Calculated properties

Task: estimate the r2SCAN result for cubic PtAl2 [Fm-3m] (C1 (fluorite) structure, fully relaxed tensile deformation in the [110] direction).
Answer: strain perpendicular to both the pulling direction and [001] at 15% axial extension -2.9 % and strain perpendicular to both the pulling direction and [001] at 17.5% axial extension -3.3 %